Within BLYP, N substituting for O (next to 1 Hf and 2 Ti) in HfGeZrTiO8 [Pm] (6.25% N) is found to have a calculated largest energy gap near the Fermi level of 0.997 eV and a calculated occupied-unoccupied gap of 0.590 eV.

Within PET-OMAD-S (machine-learned potential), monoclinic PtCu6 [C2/m] is found to have an arithmetic mean of the Voigt and Reuss shear moduli of 48.63 GPa, an E_Hill of 132.8 GPa, a VRH Poisson's ratio of 0.366, a longitudinal wave velocity of the polycrystalline aggregate of 4.480 km s⁻¹, a polycrystalline transverse sound velocity of 2.062 km s⁻¹ and a Debye temperature derived from elastic moduli of 302.5 K.

The point defect P_Te (site 2 of 3) in trigonal Ga4Te3Se [P3m1] (1 in 12) was studied in r2SCAN+D3(BJ) (remark: doubtful), where its energy of substitution equals 0.82 eV.

Within DFT-PBE, the point defect N_O in tetragonal silver(II) oxide (AgO) [P42/mmc] (1 in 16) is found to have a DOS near EF (about ±0.4 eV) of 0.482 states/eV per atom.

A neutral Mo vacancy in WMo [P4/mmm] (under +0.75% of biaxial strain in the (001) plane, 32-atom cell) was studied in DFT-PBE, where its average nearest-neighbor outward relaxation at the defect site equals -0.021 angstrom and its displacement d_max of the most displaced host atom equals 0.033 angstrom.

Within DFT-PBE, the point defect C_N in trigonal TaMoN2 [P-3m1] (12.5% C) is found to have a DOS near EF (about ±0.4 eV) of 0.362 states/eV per atom.

Within PET-MAD-S 1.6 (machine-learned potential), tetragonal SrCa3Hg2Sn2 [P-4m2] is found to have a heat of formation of -0.74 eV per atom.

HfZrMo4 [F-43m] was studied in DFT-PBE, where its crystallographic density Dx equals 9.917 g/cm^3, its mean nearest-neighbour distance equals 2.839 angstrom, its cell length a equals 7.593 angstrom and its average distance between Mo and its 6 nearest neighbours equals 2.684 angstrom.

A neutral N interstitial in ε-Ti2N [P42/mnm] (24-atom cell) was studied in DFT-PBE, where its displacement d_max of the most displaced host atom equals 0.073 angstrom.

Within Stillinger-Weber (force field), triclinic Cd6S5Se [P1] is found to have a volume of 25.3 Å³/atom.

Within PBE+D3(BJ), the point defect Cr_Ta in hexagonal TaWS4 [P-6m2] (under +1% of biaxial strain in the (0001) plane, 1 in 4) is found to have an energy of substitution of 1.22 eV.

Within PET-OMat-S+D3(BJ) (machine-learned potential), rhombohedral Sn3S5Se [R3] (remark: without LO-TO splitting) is found to have a highest phonon wavenumber at q = 0 (without LO–TO splitting) of 326 cm-1.

orthorhombic Ti2AlSi3 [Amm2] was studied in DFT-PBEsol, where its cell length a equals 3.590 angstrom, its unit-cell edge length b equals 3.596 angstrom, its c equals 13.35 angstrom, its crystallographic density Dx equals 3.987 g/cm^3, its mean nearest-neighbour distance equals 2.525 angstrom and its shortest interatomic contact equals 2.454 angstrom.

A neutral Ge vacancy (site 4 of 5) in Ge5Si3 [P1] (32-atom cell) was studied in DFT-PBEsol, where its average nearest-neighbor outward relaxation at the defect site equals -0.391 angstrom and its displacement d_max of the most displaced host atom equals 0.494 angstrom.

rhombohedral TiNiSi4 [R-3m] was studied in DFT-PBE, where its DOS near EF (about ±0.4 eV) equals 0.344 states/eV per atom.

monoclinic InAlO3 [C2/m] was studied in DFT-PBE, where its electron band mass equals 0.24 mₑ.

the CuPt-ordered InGaP2(11-20) surface [R3m] (10.0 Å film) was studied in DFT (r2SCAN), where its surface energy equals 0.73 J m-2.

The point defect Ge_Al in B2 nickel monoaluminide [Pm-3m] (1 in 16) was studied in DFT (LDA), where its cell length a equals 2.839 angstrom, its mean distance between the dopant and its 8 nearest neighbours equals 2.438 angstrom and its ΔV_atom/V_atom equals 0.141 %.

Within PW91, ZnSiN2 [R3m] is found to have a harmonic average of the effective mass of holes over crystal directions of 0.565 mₑ.

A film, in (11-20) orientation, of YGa2 (about 13 Å thick) was studied in DFT-PBE, where its WF equals 4.27 eV.

orthorhombic Sc4AlGaN6 [Cmmm] was studied in PET-OMat-S (machine-learned potential), where its arithmetic mean of the Voigt and Reuss shear moduli equals 140.3 GPa, its E_Hill equals 339.1 GPa, its maximum zone-centre phonon frequency ω_max of the modelled cell equals 674.4 cm-1, its mixing energy relative to Sc2GaN3 and Sc2AlN3 in the I4/mmm structure equals 1.891 meV per atom, its VRH Poisson's ratio equals 0.208 and its longitudinal wave velocity of the polycrystalline aggregate equals 9.111 km s⁻¹.

As substituting for C (next to 1 Si) in ZrSiC2 [R3m] (under +3.6% of biaxial strain in the (0001) plane (on the ordered crystal's own axes), 1 in 14) was studied in SevenNet-l3i5 (machine-learned potential), where its energy of substitution equals 0.50 eV.

When bulk RbBr (Fm-3m) is measured, the band gap is 7.7 eV (single crystal). Within PBE+D3(BJ), the (110) surface of RbBr [Pm-3m] (16.8 Å film) is found to have a calculated energy band gap of 3.94 eV.

the hexagonal TiWN2(11-20) surface [P-6m2] (8.5 Å film) was studied in DFT-PBEsol, where its mean nearest-neighbour distance equals 2.072 angstrom, its extent of the slab's atomic coordinates along the surface normal equals 7.006 angstrom and its shortest interatomic contact equals 1.985 angstrom.